First-principles data

amorphous Ta59Nb23Al18 by DFT (r2SCAN) (remark: a learned potential made the glass; some cells are partly ordered; this method failed its lab check) => total thermal conductivity (600 K) 10.6 W/(m K)
a-Ge27Si24Se26Te23 by r2SCAN+rVV10 (remark: a learned potential made the glass) => electronic dielectric constant 10.5, static dielectric constant 14.2
a-Hf33.33O66.67, Al incorporated on the Hf site by hybrid DFT (HSE06) (remark: this method missed its lab check; a learned potential made the glass; only 3 of 6 sites gave a value) => standard deviation over sites of the vertical level above valence band (charge 0 to -1) 0.48 eV
a-Ge26Te39Se35 by r2SCAN+rVV10 (remark: a learned potential made the glass) => density 4.87 g/cm³
Zr63Ti24Al13 amorphous alloy by DFT (r2SCAN) (remark: a learned potential made the glass) => harmonic heat capacity (100 K) 0.227 J/(g K), harmonic heat capacity (150 K) 0.280 J/(g K), harmonic heat capacity (200 K) 0.305 J/(g K), harmonic heat capacity (250 K) 0.318 J/(g K), harmonic heat capacity (300 K) 0.325 J/(g K), harmonic heat capacity (400 K) 0.333 J/(g K)
a-Ga40O60, Ta incorporated on the Ga site, site-to-site average by hybrid DFT (HSE06) (remark: this method missed its lab check; a learned potential made the glass; only 1 of 6 sites gave a value) => vertical level above valence band (charge -1 to 0) 3.75 eV, vertical level below conduction band (charge -1 to 0) -0.03 eV
a-Si66H34 (mass density 2.067 g cm⁻³) by r2SCAN+rVV10 (remark: a learned potential made the glass; this method failed its lab check; its conductivities tend to be low) => Allen-Feldman thermal conductivity at 300 K 0.527 W/(m K), thermal diffusivity at 300 K 0.299 mm²/s
amorphous 60.8Ta2O5–33.3GeO2–5.8Ga2O3 (mol%) by DFT (r2SCAN) (remark: a learned potential made the glass) => static dielectric constant 13.675
amorphous 38.6Nb2O5–12.9Ta2O5–18.2TiO2–30.3TeO2 (mol%) by r2SCAN+rVV10 (remark: a learned potential made the glass; this method failed its lab check; its conductivities tend to be low) => Allen-Feldman thermal conductivity at 300 K 0.708 W/(m K), thermal diffusivity at 300 K 0.328 mm²/s
amorphous Si37Sb20Te43 by r2SCAN+rVV10 (remark: a learned potential made the glass; this method failed its lab check; its conductivities tend to be low) => Allen-Feldman thermal conductivity at 300 K 0.128 W/(m K), thermal diffusivity at 300 K 0.109 mm²/s
W76Ni24 amorphous alloy by DFT (r2SCAN) (remark: a learned potential made the glass; some cells are partly ordered; this method failed its lab check) => total thermal conductivity (600 K) 11.4 W/(m K)
W59Cu29Al12 amorphous alloy by DFT (r2SCAN) (remark: a learned potential made the glass; some cells are partly ordered; this method failed its lab check) => total thermal conductivity at 300 K 4.92 W/(m K), electronic thermal conductivity at 300 K 4.39 W/(m K), vibrational thermal conductivity at 300 K 0.54 W/(m K)
amorphous 94SiO2–6TiO2 (mol%) by DFT (r2SCAN) (remark: a learned potential made the glass) => static dielectric constant 4.013
a-Si32Ge25Se43 by r2SCAN+rVV10 (remark: a learned potential made the glass) => harmonic heat capacity (100 K) 0.228 J/(g K), harmonic heat capacity (150 K) 0.290 J/(g K), harmonic heat capacity (200 K) 0.328 J/(g K), harmonic heat capacity (250 K) 0.351 J/(g K), harmonic heat capacity (300 K) 0.366 J/(g K), harmonic heat capacity (400 K) 0.383 J/(g K)
Zr70P24Ta6 amorphous alloy by DFT (r2SCAN) (remark: a learned potential made the glass) => density 6.752 g/cm³, mean coordination 11.807, mean bond length 3.067 Å, formation energy -0.670 eV/atom
amorphous 63.4HfO2–22Al2O3–14.6SiO2 (mol%) by r2SCAN+rVV10 (remark: a learned potential made the glass) => density 6.655 g/cm³, Young's modulus 137.236 GPa, mean coordination of the cations 5.435, mean bond length 1.977 Å, formation energy -3.441 eV/atom
amorphous 50Ga2O3–19.5Al2O3–22WO3–8.5SnO2 (mol%) by r2SCAN with HSE06's shift (remark: a learned potential made the glass) => calculated Tauc gap 4.394 eV, refractive index at 633 nm 1.856
a-Hf0.62Si0.38O0.979N0.68 by r2SCAN+rVV10 (remark: a learned potential made the glass) => density 7.44 g/cm³
amorphous InGaZnO$_4$, Sn dopant on a Zn site (SnZn), mean across sites by hybrid DFT (HSE06) (remark: this method failed its lab check; a learned potential made the glass; only 1 of 6 sites gave a value) => transition level above valence band (+2/+1) 2.87 eV, transition level below conduction band (+2/+1) -0.37 eV, transition level above valence band (+1/0) 2.32 eV, transition level below conduction band (+1/0) 0.18 eV
amorphous Ni50B38W12 by DFT (r2SCAN) (remark: a learned potential made the glass) => harmonic heat capacity (500 K) 0.412 J/(g K), harmonic heat capacity (600 K) 0.423 J/(g K)
amorphous 90.1SiO2–9.9Al2O3 (mol%) by r2SCAN+rVV10 (remark: a learned potential made the glass) => harmonic heat capacity (100 K) 0.265 J/(g K), harmonic heat capacity (150 K) 0.418 J/(g K), harmonic heat capacity (200 K) 0.547 J/(g K), harmonic heat capacity (250 K) 0.654 J/(g K), harmonic heat capacity (300 K) 0.745 J/(g K), harmonic heat capacity (400 K) 0.882 J/(g K)
amorphous Si70Y30 oxynitride with 40% N by hybrid DFT (HSE06) (remark: a learned potential made the glass) => calculated gap with tail states 4.321 eV
amorphous 62Nb2O5–38La2O3 (mol%) by r2SCAN+rVV10 (remark: a learned potential made the glass; this method failed its lab check; its conductivities tend to be low) => Allen-Feldman thermal conductivity (600 K) 0.817 W/(m K)
amorphous 58.7In2O3–23.8WO3–17.5SnO2 (mol%) by DFT (r2SCAN) (remark: a learned potential made the glass) => static dielectric constant 16.791